{"compound": "Co3RhMn4", "space_group": "I4/mmm, no. 139", "method": "PET-OMat-S (machine-learned potential)", "lowest q = 0 optical phonon frequency ν_opt (minus sign if imaginary) [cm-1]": 163.0}
{"compound": "Sn4Mo3ReW4", "space_group": "Amm2, no. 38", "method": "r2SCAN+rVV10", "density of states within about 0.4 eV of the Fermi energy [states/eV per atom]": 0.392, "formation energy referenced to the I4/mmm phases of WMoSn and WReSn [meV atom⁻¹]": -8.468}
{"compound": "Ti6CuAlGa", "space_group": "P-6", "method": "BEEF-vdW", "formation energy [eV per atom]": -0.21}
{"compound": "Ni3Co4Ru", "space_group": "Pmmm, no. 47", "system": "neutral V_Ni center (next to 8 Co, 2 Ni and 2 Ru), 32-atom cell", "method": "r²SCAN", "density of states within about 0.4 eV of the Fermi energy [states/eV per atom]": 0.869, "electron spin polarization in an energy window around EF [%]": -54.23, "total spin moment per cell [Bohr magnetons]": 45.08, "maximum site-projected spin moment [Bohr magnetons]": 2.086}
{"compound": "GaInS3", "space_group": "P61, no. 169", "system": "Nb_In center, 1 in 6", "method": "GGA-PBEsol", "energy of substitution [eV]": 0.31}
{"compound": "InNiLa3S7", "space_group": "P63, no. 173", "method": "r²SCAN", "remark": "not the ground state", "formation energy [eV per atom]": -1.84}
{"compound": "SnPb4S3Se2", "space_group": "Cm, no. 8", "system": "(010) surface, 8.4 Å film", "method": "vdW-DF-cx", "remark": "doubtful: it includes the strain energy of another functional's geometry", "surface energy σ [J/m2]": 0.52}
{"compound": "cobalt distannide", "space_group": "I4/mcm, no. 140", "system": "Ir_Co center, 1 in 8", "method": "OFR2", "density of states within about 0.4 eV of the Fermi energy [states/eV per atom]": 0.515}
{"compound": "Pd7SnP2", "space_group": "Fmmm", "system": "(110) surface, 7.9 Å film", "method": "HISS", "remark": "doubtful: it includes the strain energy of another functional's geometry", "surface energy σ [J/m2]": 1.07}
{"compound": "InHf2B2", "space_group": "Cmmm, no. 65", "system": "(110) surface, 9.1 Å film", "method": "GGA-PBEsol", "work function φ [eV]": 3.69}
{"compound": "A15 RhCr3", "space_group": "Pm-3n, no. 223", "system": "Pt_Rh center, 1 in 8", "method": "r²SCAN", "density of states within about 0.4 eV of the Fermi energy [states/eV per atom]": 1.360}
{"compound": "Sc3GeS2", "space_group": "Immm, no. 71", "method": "GGA-PBEsol", "density of states within about 0.2 eV of the Fermi energy [states/eV per atom]": 0.317, "G_Hill [GPa]": 63.62, "Young's modulus (Voigt–Reuss–Hill average) [GPa]": 156.6, "Hill-averaged Poisson ratio": 0.231, "longitudinal wave speed cL in a polycrystal [km/s]": 6.622, "vt (polycrystal) [km/s]": 3.917}
{"compound": "SnPdAg2", "space_group": "P-6m2, no. 187", "system": "(11-20) surface, 4.5 Å film", "method": "HSE06", "remark": "doubtful: it includes the strain energy of another functional's geometry", "surface energy σ [J/m2]": 0.64}
{"compound": "Al2GaIn2P3Sb2", "space_group": "C2, no. 5", "method": "SevenNet-0+D3(BJ) (machine-learned potential)", "formation energy [eV per atom]": -0.21}
{"compound": "Ti2MnTe6", "space_group": "C2/m", "method": "HSE06", "calculated electronic band gap [eV]": 0.00}
{"compound": "TaCo3", "space_group": "P63/mmc", "system": "(0001) surface, 4.1 Å film", "method": "GGA-PBEsol", "mean NN distance [Å]": 2.428, "vertical distance between the film's topmost and bottommost nuclei [Å]": 1.987, "shortest interatomic contact [Å]": 2.428}
{"compound": "Sc3PtGa2Al3", "space_group": "P-62m", "system": "neutral Sc-on-Ga antisite, 27-atom cell", "method": "rMS-RPBEl", "remark": "doubtful: the average over energy may be far from the value at the Fermi level itself, and can even change the other way", "density of states within about 0.4 eV of the Fermi energy [states/eV per atom]": 0.461}
{"compound": "InLa2Ge", "space_group": "Amm2, no. 38", "method": "r²SCAN", "density of states within about 0.2 eV of the Fermi energy [states/eV per atom]": 0.941, "avg. Fermi velocity vF [10⁵ m/s]": 2.384}
{"compound": "ordered InP0.5As0.5", "space_group": "Pmn21, no. 31", "system": "(100) surface, 4.2 Å film", "method": "HSE06", "surface energy σ [J/m2]": 0.49}
{"compound": "W4TaN5", "space_group": "P-6m2, no. 187", "system": "neutral V_N center (site 3 of 3), 40-atom cell", "method": "r²SCAN", "density of states within about 0.4 eV of the Fermi energy [states/eV per atom]": 0.396}
{"compound": "Sn4IrLi", "space_group": "Fmmm, no. 69", "system": "Ag_Li center, 1 in 4", "method": "r2SCAN+SOC", "remark": "doubtful: it includes the strain energy of another functional's geometry", "energy of substitution [eV]": 1.37}
{"compound": "Ni6FeGe", "space_group": "P4/mmm, no. 123", "method": "GGA-PBEsol", "a [Å]": 3.514, "unit-cell parameter c [Å]": 6.997}
{"compound": "CuPtBa2", "space_group": "R3m, no. 160", "system": "(11-20) surface, 8.9 Å film", "method": "LDA", "density of states within about 0.2 eV of the Fermi energy [states/eV per atom]": 0.845}
{"compound": "Fe4Ni", "space_group": "R-3m", "method": "SOGGA", "calculated electronic band gap [eV]": 0.00}
{"compound": "BaSrSn2O4", "space_group": "Pmm2", "method": "GGA-PBEsol", "remark": "doubtful", "average electron effective mass [m0]": 0.84}
{"compound": "In2MgAs2", "space_group": "P63/mmc, no. 194", "system": "(10-10) surface, 10.5 Å film", "method": "HSE06", "work function φ [eV]": 4.98}
{"compound": "Ir2ScAs2", "space_group": "Fmmm, no. 69", "method": "HSE06", "calculated electronic band gap [eV]": 0.00}
{"compound": "Al5Sb3Te3", "space_group": "Pmm2, no. 25", "system": "neutral V_Sb center (site 2 of 2), 44-atom cell", "method": "HSE06", "calculated largest energy gap near the Fermi level [eV]": 0.743, "calculated occupied-unoccupied gap [eV]": 0.743, "total spin moment per cell [Bohr magnetons]": 1, "maximum site-projected spin moment [Bohr magnetons]": 0.137}
{"compound": "Mg3Cd3Se2Te4", "space_group": "P3m1", "system": "In substituting for Mg (site 2 of 3), 1 in 9", "method": "r²SCAN", "a [Å]": 4.502, "unit-cell parameter c [Å]": 22.11, "average distance from the dopant site to its 4 nearest neighbors [Å]": 2.893, "change in average atomic volume [%]": 1.238}
{"compound": "Zn3Au2Sc2", "system": "(100) film, about 9 Å thick (on the ordered crystal's own axes), with Pt for the outermost Au", "method": "vdW-DF-C09", "work function φ [eV]": 3.34}
{"compound": "Ti2NbSi6", "space_group": "C222", "system": "neutral Nb-on-Si antisite (10-fold site), 36-atom cell", "method": "r²SCAN", "density of states within about 0.4 eV of the Fermi energy [states/eV per atom]": 0.355}
{"compound": "alpha-titanium", "space_group": "P63/mmc, no. 194", "system": "Ga_Ti center, 3.12% Ga", "method": "HSE06", "density of states within about 0.4 eV of the Fermi energy [states/eV per atom]": 0.673}